Computed values

La₂PdGa₁₀, (101) film, about 13 Å thick (on the ordered crystal's own axes), with Al for the outermost Ga
functional: r2SCAN
workfunction: 4.08 eV